Computed values

[r2SCAN+rVV10] Ba4AgSe3 in Pmmm: mean Bader charge (Ag) = -1.09 e, mean Bader charge (Ba) = 1.37 e, mean Bader charge (Se) = -1.46 e
[DFT (r2SCAN)] CaPd4In2Sn in R-3m: bulk modulus = 103 GPa